With LDA, we obtain for anti-CdI2-type Ti2O in P-3m1 a magnetic moment of 0.00 μB/atom.

With r²SCAN+rVV10, we obtain for Cu₁₆Cd₈Sn₇MoTe₂₄Se₇F in Cm (remark: the magnetic order is undecided) a magnetic moment of 0.05 μB/atom.

With HSE06+D3, we obtain for LuAlTe₃ in C2/m a magnetic moment of 0.00 μB/atom.

With r²SCAN, we obtain for CuCrHfS₄ in Imma a magnetic moment of 0.00 μB/atom.

Calculations on Pr₃Os₄Ge₁₃ in Pm3̄n with r²SCAN (remark: 4f moments left out) yield a magnetic moment of 0.00 μB/atom.

Calculations on Ba₃H in P6₃22 with r²SCAN yield a magnetic moment of 0.25 μB/atom.

Calculations on KPtGa₆ in P4/nmm with r²SCAN yield a magnetic moment of 0.00 μB/atom.

With r²SCAN, we obtain for Ti6CO2 in P-31m a magnetic moment of 0.00 μB/atom.

With r²SCAN+U, we obtain for Ca₃Mg₂₁Mn₄O₃₂ in Cmmm a magnetic moment of 0.00 μB/atom.

With r²SCAN, we obtain for SrNbCN in P4/nmm a magnetic moment of 0.00 μB/atom.

With r²SCAN+rVV10, we obtain for VSiSe₃ in R3̄ a magnetic moment of 0.00 μB/atom.

With r²SCAN, we obtain for HfPd2Pt6 in Immm a magnetic moment of 0.00 μB/atom.

With r²SCAN+U, we obtain for SmAg₇Mn₇InF₄₈ in P1 (remark: 4f moments left out) a magnetic moment of 0.22 μB/atom.

Calculations on NaLaMgTeO₆ in P2₁ with GGA-PBEsol yield a magnetic moment of 0.00 μB/atom.

Calculations on MgTi₃N₄ in Cmmm with r²SCAN yield a magnetic moment of 0.00 μB/atom.

Calculations on Bi2Sb3As3O12 in P-1 with r²SCAN yield a magnetic moment of 0.00 μB/atom.

With GGA-PBEsol, we obtain for BaPtSi in P213 a magnetic moment of 0.00 μB/atom.

With GGA-PBEsol, we obtain for CsCa₂Cu₉As₅ in P6̄m2 a magnetic moment of 0.00 μB/atom.

With r²SCAN, we obtain for Ag3Zn in Pm-3m a magnetic moment of 0.00 μB/atom.

Calculations on B2O3 in R-3 with r²SCAN+rVV10 yield a magnetic moment of 0.00 μB/atom.

With r²SCAN+U, we obtain for Tl2Cr3O12 in R-3 a magnetic moment of 0.00 μB/atom.

With r²SCAN+rVV10, we obtain for CaHgF₄ in P4/mmm a magnetic moment of 0.00 μB/atom.

Calculations on Zr16Co2As17 in R-3m with r²SCAN yield a magnetic moment of 0.00 μB/atom.

Calculations on CuBe₃AlO₅ in R3m with r²SCAN yield a magnetic moment of 0.00 μB/atom.